1. ScRh2Al (space group No. 225): r2SCAN meta-GGA formation enthalpy -1.16 eV atom⁻¹
2. Ca5Rh2Bi (space group No. 140): r2SCAN meta-GGA formation enthalpy -0.59 eV atom⁻¹
3. BaNiCu2 (space group R3m): r2SCAN meta-GGA formation enthalpy -0.01 eV atom⁻¹
4. CeAmV2O8 (space group I-4m2): r2SCAN+U formation enthalpy -3.07 eV atom⁻¹
5. BaMg2Sn2 (space group No. 139): r2SCAN meta-GGA formation enthalpy -0.58 eV atom⁻¹
6. Au3Sn2 (space group No. 164): r2SCAN meta-GGA formation enthalpy -0.05 eV atom⁻¹
7. AlTi4S8 (space group F-43m): r2SCAN meta-GGA formation enthalpy -1.54 eV atom⁻¹
8. TiBiH (space group No. 129): r2SCAN+rVV10 formation enthalpy -0.38 eV atom⁻¹
9. CaIn6Te10 (space group No. 5): r2SCAN+rVV10 formation enthalpy -0.59 eV atom⁻¹
10. K2NpO4(O2) (space group No. 12): r2SCAN meta-GGA formation enthalpy -2.01 eV atom⁻¹
11. SrZnF6 (space group No. 2): r2SCAN meta-GGA formation enthalpy -2.48 eV atom⁻¹
12. Na3Mn4Te6 (space group No. 12): r2SCAN+rVV10 formation enthalpy -0.71 eV atom⁻¹
13. Pb2CdPuO6 (space group No. 12): r2SCAN meta-GGA formation enthalpy -1.85 eV atom⁻¹
14. Pd8AgAl2 (space group Immm): r2SCAN meta-GGA formation enthalpy -0.45 eV atom⁻¹
15. FePaAsO5 (space group No. 15): r2SCAN+U formation enthalpy -2.32 eV atom⁻¹
16. SrUP2S8 (space group No. 135): r2SCAN+rVV10 formation enthalpy -1.11 eV atom⁻¹